Simulation summary

surface reaction SiH3Br(a) → SiH3(a) + Br(a) on the Si termination of hexagonal MoSi2(10-11) by harmonic transition-state theory on RPBE//rev-vdW-DF2 (remark: the surface itself rearranges; the saddle is mainly another motion than the bond's breaking; further bonds break past the saddle) => log10 of the reverse rate constant in s⁻¹ at 300 °C, per site at unit coverages 4.1
an extra K atom in amorphous MgSiO3, Fermi level at mid-gap by r2SCAN (remark: not checked against measurements; a learned potential made the glass) => q of the most stable charge state 1 e
sapphire (Al₂O₃), Bi on the Al site, in the q = 0 charge state by r2SCAN (remark: such values missed their lab check, which had only other elements) => initial-state ΔEB(Al 2p), defective minus perfect crystal, for a single atom 3.0 Å from the defect centre (lower signed value of 2 site types there) -0.03 eV, initial-state ΔEB(Al 2p) w.r.t. perfect crystal (avg. of 3 atoms at r = 3.0 Å from defect center, higher-valued of 2 site types at this r) 0.04 eV
m-HfO2 (011) slab in vacuum (P21/c, 8 cation layers), bare by r2SCAN+rVV10 (remark: not checked against measurements; the k-mesh can miss a band edge) => electron affinity from the bulk CBM, averaged over both surfaces 1.81 eV
bare Mo(110) slab, surface Mo atom (bonded to 10 Mo, and to S of the adsorbate; 0.1 Å above the adsorbate-free surface's top heavy atom) beside reacted MeSO3H (split into CH3OS (on Mo), O (on Mo) and OH (on Mo)), coverage 0.89 per nm² by PBEsol ΔSCF on r2SCAN+rVV10 geometries (remark: its lab check passed, but had no case like this; other products may be lower) => BE(Mo 3d5/2) relative to the Fermi edge with single-line experimental calibration 227.67 eV, EB(Mo 3d5/2) − EB(substrate Mo 3d5/2) -0.23 eV
InGaZnO4 (R3m) with Hf on 6.25% of the In sites (7.7×10²⁰ cm⁻³), crystal with Ga and Zn in separate layers, periodic array of neutral dopants, at the undoped r2SCAN lattice, site symmetry 3m, no spin-orbit coupling by LAK on r2SCAN geometries (remark: not checked against measurements; another form is close in energy, and other methods may prefer it) => electron–dopant coupling strength (RMS matrix element × cell volume, Δk = 0.60 Å⁻¹, 1.09 eV from the CB edge) 37 eV Å³
stepped 4H-SiC(0001) surface with bilayer steps, H-terminated except at the reaction site, reaction C2H2(g) → C2H2* (addition to dangling bonds; one C atom bonds to each site) at two neighbouring atoms of a step's edge (bare C and bare C), 2.62 nm² cell by ωB97M-V//r2SCAN+rVV10 (remark: r2SCAN+rVV10 missed its lab check on barriers; a spin crossing wasn't calculated) => activation energy from the adsorbed state 0.48 eV, transition state energy with respect to the isolated reactants 0.23 eV, reverse activation barrier Ea(rev) 4.56 eV, overall activation energy, largest rise from any state to a later one 0.48 eV
wurtzite AlN with 4.17% Mg and 4.17% Si on the cation sublattice, stress-free, one quasi-random Al44Mg2Si2N48 cell, single domain by r2SCAN (remark: the same calculation in r2SCAN+rVV10 missed its lab check) => piezoelectric coefficient d33 5.0 pm/V, piezoelectric coefficient d31 -2.0 pm/V, piezoelectric coefficient d15 -2.5 pm/V, thin-film piezoelectric coefficient d33,f along c, substrate-clamped 3.85 pm/V